Formula; Space group; Method; Result
Sr2BiAlO6; I4/m; r²SCAN; "O 2p electron count per atom (filled states) 5.2; occupied O 2p band centre relative to the VBM -1.89 eV"
WFe3Ir4; C2/m; r²SCAN; magnetization M 0.4 μ_B/atom
Zr4CoSi; P4/mcc; r²SCAN; "ρλ along the worst axis 23.7 ×10⁻¹⁶ Ω m²; spin polarization P of the electric current -5 %"
WMoS4; P-6m2; r²SCAN+SOC; "spin splitting of the valence band 0.00 meV; CB spin splitting 2 meV"